[PBEsol+DMFT] Co3Al in Fm-3m, Fe substituting for Co (next to 4 Al and 4 Co), 1 in 24: largest lasting magnetic moment of any d shell in the paramagnetic regime = 1.712 μB, largest instantaneous d-shell magnetic moment = 2.273 μB
[PBEsol+DMFT] IrNi2Sb6 in P-31m: largest lasting magnetic moment of any d shell in the paramagnetic regime = 0.032 μB, largest instantaneous d-shell magnetic moment = 0.970 μB
[PBEsol+DMFT] MnGaAl2 in I4/mmm, (100) surface, 3.7 Å film: largest lasting magnetic moment of any d shell in the paramagnetic regime = 1.493 μB, largest instantaneous d-shell magnetic moment = 2.342 μB, quasiparticle mass renormalisation = 3.312
[PBEsol+DMFT] Co3W in Pmmn: largest lasting magnetic moment of any d shell in the paramagnetic regime = 0.376 μB, largest instantaneous d-shell magnetic moment = 1.481 μB, quasiparticle mass renormalisation = 1.562
[PBEsol+DMFT] Fe4HfMg in F-43m, neutral vacancy on the Hf sublattice, 24-atom simulation cell: largest lasting magnetic moment of any d shell in the paramagnetic regime = 1.218 μB, largest instantaneous d-shell magnetic moment = 2.084 μB
[PBEsol+DMFT] CV2 in P-3m1, P substituting for C, 1 in 9: largest lasting magnetic moment of any d shell in the paramagnetic regime = 0.123 μB, largest instantaneous d-shell magnetic moment = 1.793 μB
[PBEsol+DMFT] AuPd8Fe2 in C2/m, (100) face, t_film = 13.2 Å: largest lasting magnetic moment of any d shell in the paramagnetic regime = 3.211 μB, largest instantaneous d-shell magnetic moment = 3.287 μB
[PBEsol+DMFT] W3MoS6Se2 in Imm2: largest lasting magnetic moment of any d shell in the paramagnetic regime = 0.046 μB, largest instantaneous d-shell magnetic moment = 1.723 μB
[PBEsol+DMFT] Pd6MnHf in P4/mmm: largest lasting magnetic moment of any d shell in the paramagnetic regime = 4.139 μB, largest instantaneous d-shell magnetic moment = 4.212 μB
[PBEsol+DMFT] Nb3Ta10 in P-1, (010) face, t_film = 5.4 Å: largest lasting magnetic moment of any d shell in the paramagnetic regime = 0.153 μB, largest instantaneous d-shell magnetic moment = 1.753 μB, quasiparticle mass renormalisation = 1.024
[PBEsol+DMFT] delta′-dititanium nitride in I41/amd, (101) face, t_film = 3.7 Å: largest lasting magnetic moment of any d shell in the paramagnetic regime = 0.459 μB, largest instantaneous d-shell magnetic moment = 1.621 μB, quasiparticle mass renormalisation = 1.490
[PBEsol+DMFT] CrMo4W4 in Fmmm: largest lasting magnetic moment of any d shell in the paramagnetic regime = 0.224 μB, largest instantaneous d-shell magnetic moment = 1.965 μB, quasiparticle mass renormalisation = 1.108
[PBEsol+DMFT] Ga2Co5Fe in I4/mmm: largest lasting magnetic moment of any d shell in the paramagnetic regime = 2.526 μB, largest instantaneous d-shell magnetic moment = 2.754 μB
[PBEsol+DMFT] beryllium diphosphide in C2/c, vanadium-on-P substitution (site 1 of 5), 1/16 substitution: largest lasting magnetic moment of any d shell in the paramagnetic regime = 3.931 μB, largest instantaneous d-shell magnetic moment = 4.048 μB
[PBEsol+DMFT] MgCu2SiSe4 in Pmn21, Co substituting for Cu, 1 in 8: largest lasting magnetic moment of any d shell in the paramagnetic regime = 1.936 μB, largest instantaneous d-shell magnetic moment = 1.990 μB
[PBEsol+DMFT] L10 PtCo: largest lasting magnetic moment of any d shell in the paramagnetic regime = 1.238 μB, largest instantaneous d-shell magnetic moment = 1.785 μB
[PBEsol+DMFT] NiPtSr2O6 in R-3, (11-20) face, t_film = 5.6 Å: largest lasting magnetic moment of any d shell in the paramagnetic regime = 0.055 μB, largest instantaneous d-shell magnetic moment = 1.254 μB
[PBEsol+DMFT] MgNbCo2 in P4/mmm, (110) surface, 4.3 Å film: largest lasting magnetic moment of any d shell in the paramagnetic regime = 0.201 μB, largest instantaneous d-shell magnetic moment = 1.763 μB, quasiparticle mass renormalisation = 1.353
[PBEsol+DMFT] TiHg2Cd in P4/mmm: largest lasting magnetic moment of any d shell in the paramagnetic regime = 0.901 μB, largest instantaneous d-shell magnetic moment = 1.989 μB
[PBEsol+DMFT] SrRh2Sn2 in I4/mmm, (100) surface, 4.4 Å film: largest lasting magnetic moment of any d shell in the paramagnetic regime = 0.084 μB, largest instantaneous d-shell magnetic moment = 1.121 μB, quasiparticle mass renormalisation = 1.105
[PBEsol+DMFT] Al6FeGe2 in P-62m: largest lasting magnetic moment of any d shell in the paramagnetic regime = 0.172 μB, largest instantaneous d-shell magnetic moment = 1.604 μB, quasiparticle mass renormalisation = 1.122
[PBEsol+DMFT] ZnCo3 in P4/mmm: largest lasting magnetic moment of any d shell in the paramagnetic regime = 0.871 μB, largest instantaneous d-shell magnetic moment = 1.643 μB, quasiparticle mass renormalisation = 2.470
[PBEsol+DMFT] BiMn2Te in P-6m2, neutral interstitial H, 32-atom simulation cell: largest lasting magnetic moment of any d shell in the paramagnetic regime = 3.397 μB, largest instantaneous d-shell magnetic moment = 3.559 μB
[PBEsol+DMFT] Cu2Co5Ru in P-6m2, Au-on-Cu substitution, 25% Au doping: largest lasting magnetic moment of any d shell in the paramagnetic regime = 1.104 μB, largest instantaneous d-shell magnetic moment = 1.723 μB
[PBEsol+DMFT] TlV5 in Cmmm: largest lasting magnetic moment of any d shell in the paramagnetic regime = 0.387 μB, largest instantaneous d-shell magnetic moment = 2.002 μB, quasiparticle mass renormalisation = 1.343
[PBEsol+DMFT] Ga2HgZn3V2 in Fmmm: largest lasting magnetic moment of any d shell in the paramagnetic regime = 0.704 μB, largest instantaneous d-shell magnetic moment = 2.119 μB, quasiparticle mass renormalisation = 1.605
[PBEsol+DMFT] CoIrZrHf in F-43m (remark: not the ground state): largest lasting magnetic moment of any d shell in the paramagnetic regime = 0.805 μB, largest instantaneous d-shell magnetic moment = 1.546 μB, quasiparticle mass renormalisation = 1.816
[PBEsol+DMFT] La3FeAu in C2/m: largest lasting magnetic moment of any d shell in the paramagnetic regime = 1.301 μB, largest instantaneous d-shell magnetic moment = 2.167 μB, quasiparticle mass renormalisation = 1.869
[PBEsol+DMFT] CoPtNi2 in I4/mmm: largest lasting magnetic moment of any d shell in the paramagnetic regime = 1.391 μB, largest instantaneous d-shell magnetic moment = 1.813 μB
[PBEsol+DMFT] ordered MnGa0.25Al0.75 in Pmmm, neutral Al-on-Mn antisite (next to 6 Al, 2 Ga and 4 Mn), 32-atom simulation cell: largest lasting magnetic moment of any d shell in the paramagnetic regime = 2.744 μB, largest instantaneous d-shell magnetic moment = 3.087 μB
[PBEsol+DMFT] RhPtNi2 in P4mm, (110) surface, 3.8 Å film: largest lasting magnetic moment of any d shell in the paramagnetic regime = 0.509 μB, largest instantaneous d-shell magnetic moment = 1.321 μB, quasiparticle mass renormalisation = 1.873
[PBEsol+DMFT] Ti3Sb in Pm-3m: largest lasting magnetic moment of any d shell in the paramagnetic regime = 0.346 μB, largest instantaneous d-shell magnetic moment = 1.692 μB, quasiparticle mass renormalisation = 1.357